First-principles data

tetragonal CdPb4SSe4 (space group I-4m2, no. 119) was studied in vdW-DF-cx (remark: doubtful: it includes the strain energy of another functional's geometry), where its heat of formation equals -0.37 eV per atom.

orthorhombic V2Ru2Pt3Au (space group Fmmm, no. 69) was studied in PBEsol (remark: doubtful: the cell and its end members may not have kept one structure), where its formation energy referenced to the P4/mmm phases of VRuPt2 and VRuAu2 equals 27.75 meV/atom.